DFT results

cubic tantalum carbide, Al_Ta defect, 12.5% Al substitution by TM => density of electronic states g(E) within roughly 0.4 eV on either side of the Fermi level 0.300 states/eV per atom